Q: What does SCAN+rVV10 give for Pd5Zn4Al (P4/mmm)?
A: The electronic DOS in a window of about ±0.2 eV centered on the Fermi energy is 0.309 states/eV per atom.

Q: What does optB88-vdW give for TiCu2Ga5 (I4/mmm, #139)?
A: The electronic DOS in a window of about ±0.2 eV centered on the Fermi energy is 0.330 states/eV per atom.

Task: estimate the PBEsol result for PdFe2Te4 (C2/m).
Answer: electronic DOS in a window of about ±0.2 eV centered on the Fermi energy 0.708 states/eV per atom, near-EF spin polarization -19.30 % and largest single-site spin moment (m_max) 1.144 μB

Task: estimate the vdW-DF-C09 result for SnTaSe4 (C2/m, #12).
Answer: electronic DOS in a window of about ±0.2 eV centered on the Fermi energy 0.397 states/eV per atom

Task: estimate the rev-vdW-DF2 result for CrFCl2 (Immm, #71) (under biaxial strain of -1% in the (001) plane).
Answer: volume 18.5 A^3/atom

Q: What does optB88-vdW give for Hf3TaBi2As2 (P3m1, #156)?
A: The volume is 22.5 A^3/atom.

Task: estimate the r2SCAN result for ordered Cd0.5Hg0.5Te0.75S0.25 (P1, #1) (uniaxial ε_[001] = -3%, ε⊥ = 0).
Answer: calculated band gap Eg 0.33 eV

Task: estimate the r²SCAN-L result for Cu3TeF8 (C222) (on the lattice of Ag3TeF8).
Answer: largest single-site spin moment (m_max) 0.392 μB